First-principles data

At the r²SCAN level, monoclinic CsHTe₃ (No. 4) (remark: doubtful) shows a hole conductivity effective mass (directional harmonic mean) of 1.016 m0. At the r²SCAN level, tetragonal Cs₂TeCl₄Br₂ (No. 139) shows a hole conductivity effective mass (directional harmonic mean) of 1.498 m0. At the GGA-PBEsol level, Li2CdI4 (Cmmm) (remark: doubtful) shows a hole conductivity effective mass (directional harmonic mean) of 0.914 m0. At the r2SCAN+D3(BJ)-ATM level, monoclinic Cu₄Cd₂SiGeS₈ (No. 6) shows a hole conductivity effective mass (directional harmonic mean) of 0.600 m0 and a mixing energy relative to Cu₂CdSiS₄ and Cu₂CdGeS₄ in the Pmn21 structure of 0.740 meV per atom. At the GGA-PBEsol level, rhombohedral Ti₂Pt₂GeSi (No. 160) shows a hole conductivity effective mass (directional harmonic mean) of 0.695 m0, a polycrystalline shear modulus in the Voigt-Reuss-Hill approximation of 69.08 GPa, a VRH Young's modulus of 183.0 GPa, a C11 of 279.4 GPa and a C12 of 128.0 GPa. According to GGA-PBEsol, Mg2Zn3CdSe4Te2 (P1) (remark: doubtful) has a hole conductivity effective mass (directional harmonic mean) of 0.271 m0. At the PBEsol+D3(BJ) level, tetragonal AgCaSbO₄ (No. 82) shows a hole conductivity effective mass (directional harmonic mean) of 5.370 m0. According to GGA-PBEsol, ZnCN2 (R-3m) (remark: doubtful) has a hole conductivity effective mass (directional harmonic mean) of 0.870 m0. At the r²SCAN level, tetragonal potassium sodium lithium telluride (KNaLi₂Te₂) (No. 99) shows a hole conductivity effective mass (directional harmonic mean) of 0.634 m0. At the r2SCAN+D3(BJ) level, monoclinic Be₂Ge₂PAs₃ (No. 5) shows a hole conductivity effective mass (directional harmonic mean) of 0.207 m0. According to GGA-PBEsol, cubic rubidium magnesium rhodium hydride (RbMgRhH₆) (No. 216) (remark: doubtful) has a hole conductivity effective mass (directional harmonic mean) of 2.950 m0. At the HSE06+D3(BJ) level, monoclinic SbOCl₂Br (No. 12) (remark: doubtful) shows a hole conductivity effective mass (directional harmonic mean) of 1.969 m0. At the GGA-PBEsol level, rhombohedral Tl₃PS₃ (No. 160) shows a hole conductivity effective mass (directional harmonic mean) of 0.576 m0, a polycrystalline shear modulus in the Voigt-Reuss-Hill approximation of 3.02 GPa, a VRH Young's modulus of 8.73 GPa, a C11 of 32.67 GPa and a C12 of 23.61 GPa. At the mTASK level, tetragonal CaCu₂SiS₄ (No. 121) shows a hole conductivity effective mass (directional harmonic mean) of 0.930 m0. At the GGA-PBEsol level, In3Al2P5 (Imm2) shows a hole conductivity effective mass (directional harmonic mean) of 0.241 m0, a polycrystalline shear modulus in the Voigt-Reuss-Hill approximation of 37.05 GPa, a VRH Young's modulus of 95.36 GPa, a polycrystalline Poisson's ratio ν (Hill average) of 0.287 and a Vickers hardness (empirical model) of 5.595 GPa. At the r²SCAN level, tetragonal Ba₂GeSiN₄ (No. 82) shows a hole conductivity effective mass (directional harmonic mean) of 1.031 m0. According to r²SCAN, tetragonal lithium bismuth antimonide (Li₆BiSb) (No. 123) (superlattice with a 1 + 1 repeat) has a hole conductivity effective mass (directional harmonic mean) of 0.266 m0. At the vdW-DF-C09 level, rhombohedral sodium lanthanum tin oxide (NaLaSn₂O₆) (No. 146) shows a hole conductivity effective mass (directional harmonic mean) of 1.775 m0. At the GGA-PBEsol level, monoclinic Na₂Ga₂SeTe₃ (No. 5) shows a hole conductivity effective mass (directional harmonic mean) of 0.380 m0. At the r2SCAN-L level, SrMgNH (R3m) (remark: doubtful) shows a hole conductivity effective mass (directional harmonic mean) of 1.761 m0. According to LDA, Mg2Nb2O7 (C2/m) has a hole conductivity effective mass (directional harmonic mean) of 1.473 m0. According to GGA-PBEsol, cubic cesium rubidium vanadium nitride (CsRbV₂N₄) (No. 216) (remark: doubtful) has a hole conductivity effective mass (directional harmonic mean) of 0.252 m0. According to LDA, trigonal magnesium zinc telluride (MgZn₅Te₆) (No. 156) has a hole conductivity effective mass (directional harmonic mean) of 0.265 m0. At the r²SCAN level, rhombohedral KN₃ (potassium azide) (No. 166) shows a hole conductivity effective mass (directional harmonic mean) of 2.337 m0. According to GGA-PBEsol, NaIn2GaCl4 (P2/m) (remark: doubtful) has a hole conductivity effective mass (directional harmonic mean) of 0.285 m0. According to GGA-PBEsol, cubic TiAuGa intermetallic (No. 216) (remark: doubtful) has a hole conductivity effective mass (directional harmonic mean) of 0.923 m0. According to rVV10, ZrSb2O6F2 (P-3m1) has a hole conductivity effective mass (directional harmonic mean) of 2.655 m0, a polycrystalline shear modulus in the Voigt-Reuss-Hill approximation of 21.45 GPa, a VRH Young's modulus of 55.49 GPa, a C11 of 149.7 GPa and a C12 of 90.62 GPa. According to GGA-PBEsol, rhombohedral Mg₄ZnSe₂Te₃ (No. 160) has a hole conductivity effective mass (directional harmonic mean) of 0.430 m0, a polycrystalline shear modulus in the Voigt-Reuss-Hill approximation of 13.37 GPa, a VRH Young's modulus of 36.20 GPa, a C11 of 61.36 GPa and a C12 of 30.43 GPa. According to mTASK, monoclinic strontium calcium oxide (SrCaO₄) (No. 13) has a hole conductivity effective mass (directional harmonic mean) of 1.698 m0. According to WC, orthorhombic Na₂MgZnB₂N₄ (No. 21) has a hole conductivity effective mass (directional harmonic mean) of 1.221 m0 and a largest normal-mode wavenumber at the simulation cell's Brillouin-zone center of 1706 cm^-1. At the TASK level, Pb4Cd2Se3S3 (C2) shows a hole conductivity effective mass (directional harmonic mean) of 0.355 m0. According to r²SCAN, orthorhombic scandium indium nitride (ScInN₂) (No. 59) has a hole conductivity effective mass (directional harmonic mean) of 0.593 m0.